DFT results

RaAuTeF (space group P4/nmm); mBJ; hole effective mass m_h* harmonically averaged over directions: 0.550 m₀
AgAuIn2Te4 (space group Fmm2, #42); LDA; hole effective mass m_h* harmonically averaged over directions: 0.568 m₀
Sn2TiO4 (space group P-3m1, #164); r²SCAN+rVV10; hole effective mass m_h* harmonically averaged over directions: 1.469 m₀
ScGaF6 (space group R-3, #148); PBEsol (remark: doubtful); hole effective mass m_h* harmonically averaged over directions: 4.520 m₀
Zr2HgI2Br2 (space group C2/m, #12); r²SCAN+rVV10; hole effective mass m_h* harmonically averaged over directions: 1.202 m₀
CdHgZn2TeSe3 (space group Cm, #8); r2SCAN; hole effective mass m_h* harmonically averaged over directions: 0.186 m₀; highest zone-center phonon frequency of the computed cell: 208.3 cm^-1; energy relative to the composition-weighted average of CdHgZn2Te4 and CdHgZn2Se4 in their Cm forms: 1.702 meV/atom
Sc2InGaO6 (space group P-3m1, #164); WC; hole effective mass m_h* harmonically averaged over directions: 0.672 m₀
MgCdPbSiPAs3 (space group P1, #1); PBEsol (remark: doubtful: the gap is so narrow that the bands may be inverted); hole effective mass m_h* harmonically averaged over directions: 0.084 m₀
BiSbO4 (space group Cm, #8); r²SCAN-L (remark: doubtful); hole effective mass m_h* harmonically averaged over directions: 1.303 m₀
chalcopyrite ZnGeN2; WC; hole effective mass m_h* harmonically averaged over directions: 0.390 m₀
NiO2F2 (space group P-1, #2); LDA+U; hole effective mass m_h* harmonically averaged over directions: 3.517 m₀
SrLa2HfO6 (space group R3); r2SCAN; hole effective mass m_h* harmonically averaged over directions: 2.096 m₀; shear modulus (VRH average): 49.41 GPa; Young's modulus (Voigt–Reuss–Hill average): 129.2 GPa; elastic stiffness c11: 226.8 GPa; elastic stiffness c12: 120.8 GPa
Sr3As2 (space group P-3m1); LDA; hole effective mass m_h* harmonically averaged over directions: 0.240 m₀; shear modulus (VRH average): 19.76 GPa; Young's modulus (Voigt–Reuss–Hill average): 51.06 GPa; elastic stiffness c11: 73.53 GPa; elastic stiffness c12: 34.62 GPa
Li2ZrI6 (space group R-3); LDA; hole effective mass m_h* harmonically averaged over directions: 0.479 m₀; shear modulus (VRH average): 12.65 GPa; Young's modulus (Voigt–Reuss–Hill average): 31.48 GPa; elastic stiffness c11: 44.15 GPa; elastic stiffness c12: 12.49 GPa
Sr2SbBr (space group I4_1/amd, #141); LDA; hole effective mass m_h* harmonically averaged over directions: 0.277 m₀; shear modulus (VRH average): 19.62 GPa; Young's modulus (Voigt–Reuss–Hill average): 48.86 GPa; elastic stiffness c11: 91.72 GPa; elastic stiffness c12: 9.78 GPa; elastic stiffness c13: 9.80 GPa
Cs2ThSnS4 (space group P2/m, #10); r²SCAN+SOC (remark: doubtful); hole effective mass m_h* harmonically averaged over directions: 0.493 m₀
Rb2Li2SeTe (space group P4mm, #99); mBJ (remark: doubtful); hole effective mass m_h* harmonically averaged over directions: 1.159 m₀
H4SnP2F2 (space group C2/m); rVV10; hole effective mass m_h* harmonically averaged over directions: 0.460 m₀
ScAsO3 (space group R3m, #160); HSE06 (remark: doubtful); hole effective mass m_h* harmonically averaged over directions: 2.620 m₀
YScCu2O4 (space group P-3m1, #164); PBEsol (remark: doubtful: two programs disagree under PBEsol); hole effective mass m_h* harmonically averaged over directions: 1.832 m₀
P2Te2S (space group R-3m, #166); vdW-DF-C09; hole effective mass m_h* harmonically averaged over directions: 0.189 m₀
BaSrZn4O6 (space group C2/m); TASK (remark: doubtful); hole effective mass m_h* harmonically averaged over directions: 1.020 m₀
ScIn2AlO6 (space group C2/m); r2SCAN; hole effective mass m_h* harmonically averaged over directions: 1.391 m₀
InGa2AsP2 (space group I-4m2, #119); r2SCAN; hole effective mass m_h* harmonically averaged over directions: 0.174 m₀